According to r2SCAN, a (010) slab of orthorhombic CoPt2Cu4 [Immm, orthorhombic] (film 3.6 angstroms in thickness) has a density of electronic states g(E) within roughly 0.2 eV on either side of the Fermi level of 0.503 states/eV per atom, a spin polarization ratio near the Fermi energy of -26.91 % and a maximum local spin moment of 2.275 μB.
According to HSE12s, tetragonal Ni5Cu4 [I4/mmm, tetragonal] (remark: doubtful: the run may have ended in a false, metastable or unconverged electronic or spin state) has a total magnetic moment per atom of 0.43 μB/atom.
At the r2SCAN level, a (11-20) slab of trigonal TlCdInBr6 [P312, trigonal] (film 14.0 angstroms in thickness) shows an EA of 4.18 eV.
At the PBEsol level, monoclinic CoNiCu3 [Cm, monoclinic] shows a K0 of 194 GPa.
At the HSE06 level, a (100) slab of orthorhombic ordered GaP0.2Sb0.8 [Imm2, orthorhombic] (film 8.5 angstroms in thickness) shows a theoretical minimum vertical band gap of 1.346 eV.
According to HSE06, Te_S in trigonal HfZrCS [P-3m1, trigonal] (on 1 of 8 sublattice sites) has a density of electronic states g(E) within roughly 0.4 eV on either side of the Fermi level of 0.175 states/eV per atom.
According to BLYP, a (100) slab of tetragonal YPdBi2 [P4/nmm, tetragonal] (film 4.6 angstroms in thickness) (remark: doubtful: it includes the strain energy of another functional's geometry) has a specific surface energy of 0.25 J/m².
At the LDA level, neutral V_Tl in rhombohedral TlSnCl3 [R3c, rhombohedral] (30-atom supercell) (remark: doubtful: the moment doesn't fit the electron count, so bands are partly filled on this k-mesh) shows a total spin moment per cell of 0.555 μB and a maximum local spin moment of 0.118 μB.
At the MACE-MPA-0+D3(BJ) (machine-learned potential) level, monoclinic SrCuBiS3 [P21/m, monoclinic] shows a Voigt–Reuss–Hill shear modulus of 25.78 GPa, a VRH-averaged elastic modulus E of 66.71 GPa, a VRH Poisson's ratio of 0.294, a longitudinal sound speed in the polycrystalline material of 4.031 km/s, a polycrystalline transverse sound velocity of 2.178 km/s and a Debye temperature ΘD from the average sound velocity of 253.6 K.
At the HSE06 level, tetragonal Sn2Si5C [I-4, tetragonal] shows a formation energy of 0.22 eV atom⁻¹.
According to PBEsol, a neutral As-on-B antisite (site 2 of 4) in Ga2B4As3Sb3 [P3m1] (36-atom cell, from the pure elements) has a defect formation energy of 1.79 eV.
According to WC, orthorhombic MgSc2SnSi [Pmc21, orthorhombic] has an atomic volume of 20.5 Å³ per atom.
At the HSE06+D3(BJ) level, Sb substituting for S (site 2 of 7) in TaW3S7Se [Cm] (1 in 14) shows a density of electronic states g(E) within roughly 0.4 eV on either side of the Fermi level of 0.287 states/eV per atom.
At the MS2 level, monoclinic ordered MgGeSb0.5AsP0.5 [C2, monoclinic] shows an energy relative to the composition-weighted average of MgGeSbAs and MgGeAsP in their I212121 forms of 0.211 meV per atom.
According to MS-PBEl, a (001) slab of tetragonal Ba2GeO4 [I4/mmm, tetragonal] (film 6.5 angstroms in thickness) has a theoretical minimum vertical band gap of 2.205 eV.
At the HSE06 level, Cl_F (site 1 of 3) in monoclinic CaTiF5 [C2/c, monoclinic] (on 1 of 20 sublattice sites) (remark: doubtful) shows a theoretical widest DOS gap near the Fermi level EF of 3.217 eV.
According to PBEsol, a (100) slab of orthorhombic ZnGeO3 [Pnma, orthorhombic] (film 10.1 angstroms in thickness) has an ionisation energy of 6.73 eV.
At the HSE06+BSE level, an ultrathin sheet of rhombohedral MgTe [R-3m, rhombohedral] (thickness 1 layer) shows a binding energy of the lowest Q = 0 exciton of 0.838 eV and an energy of the lowest optically active exciton of 3.032 eV.
According to PBEsol+DMFT, neutral v_O (site 2 of 4) in rhombohedral ZnV2O4 [R3m, rhombohedral] (28-atom supercell) has a largest paramagnetic-state d-shell local moment at long times of 2.177 μB and a largest instantaneous d-electron local moment of 2.418 μB.
According to PBEsol, the (110) surface of Ir4CoAl5 [P4/mmm] (6.3 Å film) has a total magnetic moment per atom of 0.00 μB/atom.
According to PET-MAD-S 1.6 (machine-learned potential), tetragonal RhCu8 [I4/mmm, tetragonal] has a formation energy of 0.01 eV atom⁻¹.
At the r2SCAN level, monoclinic Ta2VO6 [Cm, monoclinic] shows a total magnetic moment per atom of 0.33 μB/atom.
At the HISS level, the (100) surface of SrCa4S5 [C2/m] (11.6 Å film) shows an EA of 2.82 eV.
At the HISS level, the (110) surface of Ti5Te4 [I4/m] (7.1 Å film) (remark: doubtful: it includes the strain energy of another functional's geometry) shows a specific surface energy of 0.33 J/m².
At the PBEsol level, neutral V_Zn in hexagonal FeZn2Al6 [P-62m, hexagonal] (27-atom host supercell, chemical potentials taken from the elemental phases) shows a defect formation energy of 1.12 eV.
According to BEEF-vdW, cubic Mg4Zr4Cu3AgIn4 [P-43m, cubic] (remark: doubtful: it includes the strain energy of another functional's geometry) has a formation energy of -0.08 eV atom⁻¹.
According to r²SCAN+SOC, Ti_Y in tetragonal Y2Pt2Pd4B [I4/mmm, tetragonal] (with 25% titanium) has a density of electronic states g(E) within roughly 0.4 eV on either side of the Fermi level of 0.427 states/eV per atom, a total spin moment per cell of 1.532 μB, a maximum local spin moment of 1.021 μB and a maximum magnitude of the site-projected orbital moment of 0.014 μB.
At the PET-OMAD-S+D3(BJ) (machine-learned potential) level, monoclinic ordered Cs0.2K0.8H [C2/m, monoclinic] shows a lowest optical phonon frequency at Γ (imaginary shown as negative) of 43.13 cm^-1.
According to r2SCAN, Be_Cu in alpha-CuInSe2 (with 10% beryllium) has a theoretical HOMO-LUMO gap of 0.000 eV.
According to r2SCAN, tetragonal Mg2Y2Ag3Au [I4mm, tetragonal] has an atomic volume of 20.9 Å³ per atom.
At the LDA level, a (111) slab of cubic Sc6Sn2N [Fm-3m, cubic] (film 15.4 angstroms in thickness) (remark: doubtful: it includes the strain energy of another functional's geometry) shows a specific surface energy of 1.35 J/m².
According to r2SCAN, P_V in rutile VO2 (on 1 of 8 sublattice sites) has a density of electronic states g(E) within roughly 0.4 eV on either side of the Fermi level of 0.363 states/eV per atom, a spin polarization ratio near the Fermi energy of 99.88 %, a total spin moment per cell of 8 μB and a maximum local spin moment of 1.075 μB.